Calculated properties

HSE predicts that CaScSeS (space group R3m) (on the lattice of CaYSeS) has an electronic DOS in a window of about ±0.2 eV centered on the Fermi energy of 0.392 states/eV per atom and a mean carrier speed at the Fermi energy of 5.446 10⁵ m/s.
HSEsol predicts that Au (space group Fm-3m) (-1.2% uniaxial strain along [110]) has an electronic DOS in a window of about ±0.2 eV centered on the Fermi energy of 0.232 states/eV per atom and a mean carrier speed at the Fermi energy of 16.52 10⁵ m/s.
GGA-PBEsol predicts that Al6ZnMgEu2 (space group C222) (+3% biaxial strain in the (100) plane) (remark: doubtful) has an electronic DOS in a window of about ±0.2 eV centered on the Fermi energy of 0.801 states/eV per atom.
optB88-vdW gives RhAgNiAl5 (space group P3m1) (at 6 GPa) an electronic DOS in a window of about ±0.2 eV centered on the Fermi energy of 0.221 states/eV per atom.
HSE12 predicts that FeRe (space group Pmma) (on the lattice of MnFe) has an electronic DOS in a window of about ±0.2 eV centered on the Fermi energy of 0.475 states/eV per atom and a mean carrier speed at the Fermi energy of 7.254 10⁵ m/s.
GGA-PBEsol gives Co3AgCu4 (space group Pmm2) (on the lattice of Pt3AgCu4) an electronic DOS in a window of about ±0.2 eV centered on the Fermi energy of 0.893 states/eV per atom, a spin polarization P close to the Fermi level of -60.55 % and a largest atomic spin magnetic moment of 1.779 μB.
BLYP predicts that Hf3Ta3Si4 (space group Amm2) (on the lattice of Ti3Ta3Si4) has an electronic DOS in a window of about ±0.2 eV centered on the Fermi energy of 0.297 states/eV per atom.
r2SCAN+rVV10 predicts that Pb2SiC (space group R3m) (at 0.5 GPa) has an electronic DOS in a window of about ±0.2 eV centered on the Fermi energy of 0.286 states/eV per atom.
GGA-PBEsol gives AlW3 (space group P4/mmm) (on the lattice of Nb3Al) an electronic DOS in a window of about ±0.2 eV centered on the Fermi energy of 0.876 states/eV per atom and a mean carrier speed at the Fermi energy of 3.346 10⁵ m/s.
r2SCAN+D3(BJ) gives ScSe3 (space group Cmcm) (+2.4% uniaxial strain along [010], other dimensions held) an electronic DOS in a window of about ±0.2 eV centered on the Fermi energy of 0.155 states/eV per atom, a strain-induced change in total energy of 2.065 meV atom⁻¹ and a uniaxial stress (tension positive) of 1.382 GPa.
GGA-PBEsol predicts that W2Hf2N3 (space group Imm2) (-3% biaxial strain in the (010) plane, other dimensions held) has an electronic DOS in a window of about ±0.2 eV centered on the Fermi energy of 0.423 states/eV per atom, a strain-induced change in total energy of 58.11 meV atom⁻¹ and a mean in-plane stress σ∥ (positive = tensile) of -28.63 GPa.
LDA predicts that Zr5WZn2 (space group I4/mmm) has an electronic DOS in a window of about ±0.2 eV centered on the Fermi energy of 1.084 states/eV per atom.